DFT results

transition-state theory on r2SCAN+rVV10 gives the reaction O-H* + HfCp2Cl2 → O-Hf(C5H5)2Cl* + HCl (HfCp2Cl2 = dichlorobis(cyclopentadienyl)hafnium) on amorphous SiO2 with 4.1 OH per 100 Å² of surface (1.45 nm² surface unit cell, gas-phase pressure of 10 Pa) (remark: this method missed its lab check on sticking probabilities; a lower path may exist; one patch of a glass that a learned potential made; the adsorbed and transition states count from slightly different forms of the surface; the slab has a lower form) a Arrhenius activation energy of the reaction from the adsorbed state (250 °C) of 0.79 eV, a log10 of the prefactor of the reaction from the adsorbed state in s⁻¹ (250 °C) of 11.3 and a log10 of the rate constant of the reaction from the adsorbed state in s⁻¹ (250 °C) of 3.7.
transition-state theory on optB88-vdW//r2SCAN+rVV10 predicts that the reaction [C4H11O3Si]* + Mo(CO)6 → [C4H11O3Si]Mo(CO)5* + CO at a full inhibitor layer of butyltrihydroxysilane (bound by Si(nBu)(OH)3 + NH2* → SiC4H11O3* + NH3; 3.4 per nm²), less one molecule per cell, on a-Si3N4 with 4.3 NH2/nm² and 4.3 NH/nm² (1.16 nm² surface unit cell, gas-phase pressure of 10 Pa) (remark: not checked against measurements; an unconfirmed saddle; its edge-sharing tetrahedra may be unusually reactive; one patch of a glass that a learned potential made; the reference layer relaxed to a lower form; the slab has a lower form; with estimated vibrations) has a Arrhenius activation energy of the reaction from the adsorbed state (250 °C) of 1.39 eV, a log10 of the rate constant of the reaction from the adsorbed state in s⁻¹ (250 °C) of -1.8, a log10 of the reverse rate constant in s⁻¹ (250 °C) of 6.9 and a log10 of the reaction probability per collision (250 °C) of -8.6.